| Formula | Space group | System | Method | Superconducting T_c at 0.1 holes/atom (r2SCAN) [K] | Anisotropic T_c at a doping of 0.1 holes per atom (r2SCAN) [K] | EPC constant λ at a p-type doping level of 0.1 holes/atom (r2SCAN) | Logarithmic average phonon frequency ω_log at 0.1 holes per atom in r2SCAN [meV] |
|---|---|---|---|---|---|---|---|
| tetragonal ordered Cd₀.₂Zn₀.₈Te₀.₈S₀.₂ | I-4 | carriers: holes, per-atom: 0.1 | r²SCAN | 0.3 | 0.3 | 0.39 | 9.0 |